| crystal | symmetry | case | theory | remark | result |
|---|---|---|---|---|---|
| monoclinic In<sub>3</sub>Pt<sub>2</sub>Y<sub>2</sub> | C2/m | (1 0 0)-oriented surface, t<sub>film</sub> = 9.5 Å | MVS | - | density of states within about 0.2 eV of the Fermi energy 0.598 states/eV per atom |
| hexagonal Co<sub>2</sub>Pd | P-62m | (10-10)-oriented surface, t<sub>film</sub> = 11.7 Å | HSEsol | doubtful: the cells may be in different spin or electronic states, so their differences needn't come from the stated change | density of states within about 0.2 eV of the Fermi energy 0.215 states/eV per atom; spin polarisation near the Fermi level -2.01 %; highest spin magnetic moment among all atomic sites 2.279 μB |
| monoclinic NbW<sub>4</sub> | C2/m | (1 0 0)-oriented surface, t<sub>film</sub> = 6.5 Å | r2SCAN+SOC | - | density of states within about 0.2 eV of the Fermi energy 1.023 states/eV per atom |
| rhombohedral Ag<sub>2</sub>AlCuSc<sub>4</sub> | R-3m | (11-20)-oriented surface, t<sub>film</sub> = 11.8 Å | HSE06 hybrid DFT | - | density of states within about 0.2 eV of the Fermi energy 0.671 states/eV per atom |
| tetragonal AlIn<sub>2</sub>Sc<sub>5</sub> | I4/mmm | (1 0 0)-oriented surface, t<sub>film</sub> = 6.7 Å | HISS | - | density of states within about 0.2 eV of the Fermi energy 0.894 states/eV per atom |
| orthorhombic Nb<sub>5</sub>Ti | Cmmm | (1 0 0)-oriented surface, t<sub>film</sub> = 9.2 Å | DFT (PBEsol) | - | density of states within about 0.2 eV of the Fermi energy 1.435 states/eV per atom |
| rhombohedral Ir<sub>2</sub>NiPd | R-3m | - | SOGGA | - | density of states within about 0.2 eV of the Fermi energy 1.370 states/eV per atom; mean Fermi velocity ⟨v<sub>F</sub>⟩ 3.545 10⁵ m/s |
| Y3Pd2Al | P4/mmm | (110) surface, 4.9 Å film | DFT (PBEsol) | - | density of states within about 0.2 eV of the Fermi energy 0.698 states/eV per atom |
| Sc5GeS4 | - | (110) film, about 12 Å thick ({210} on the underlying cubic axes), with Y for the outermost Sc | mBEEF | - | density of states within about 0.2 eV of the Fermi energy 0.470 states/eV per atom |
| Fe2Co2PtNi | P-3m1 | (10-10) surface, 10.5 Å film | DFT (PBEsol) | - | density of states within about 0.2 eV of the Fermi energy 0.774 states/eV per atom; spin polarisation near the Fermi level -53.57 %; highest spin magnetic moment among all atomic sites 2.971 μB |
| monoclinic Au<sub>2</sub>Sc<sub>2</sub>Zn<sub>3</sub> | C2/m | (1 0 0)-oriented surface, t<sub>film</sub> = 8.8 Å | mBEEF | - | density of states within about 0.2 eV of the Fermi energy 0.689 states/eV per atom |
| monoclinic Ir<sub>3</sub>Se<sub>2</sub>Te<sub>4</sub> | C2/m | (1 1 0)-oriented surface, t<sub>film</sub> = 7.7 Å | r2SCAN meta-GGA | - | density of states within about 0.2 eV of the Fermi energy 0.499 states/eV per atom |
| Ni5GaSe2 | I4/mmm | - | rVV10 | - | density of states within about 0.2 eV of the Fermi energy 0.584 states/eV per atom; G<sub>Hill</sub> 31.79 GPa; modulus of elasticity (Hill average) 80.83 GPa; single-crystal elastic constant C11 142.7 GPa; single-crystal elastic constant C12 41.71 GPa; single-crystal elastic constant C13 35.78 GPa |
| CoFeNi | - | (001)-oriented slab, film thickness ~11 Å, plane indexed on the ordered lattice, Mn replacing the outermost Fe atoms | DFT (PBEsol) | - | density of states within about 0.2 eV of the Fermi energy 0.991 states/eV per atom; highest spin magnetic moment among all atomic sites 3.660 μB |
| orthorhombic Co<sub>2</sub>Ga<sub>5</sub>La | Immm | (1 0 0)-oriented surface, t<sub>film</sub> = 7.9 Å | BEEF-vdW | - | density of states within about 0.2 eV of the Fermi energy 0.789 states/eV per atom |
| orthorhombic In<sub>6</sub>La<sub>5</sub>Sr | Immm | (0 0 1)-oriented surface, t<sub>film</sub> = 8.3 Å | BLYP | - | density of states within about 0.2 eV of the Fermi energy 1.365 states/eV per atom |